Calculated properties

compound, space group, system, functional, Bader charge on Be at the saddle point [e], transition-state beryllium magnetic moment [Bohr magnetons], transition-state relaxation volume [Å3], shortest Be–C separation in the transition-state geometry [angstrom]
TaC, No. 225, "vacancy-mediated migration of Be, on Ta's site, paired with a vacancy of Ta", r²SCAN, 1.67, 0, 1.6, 1.80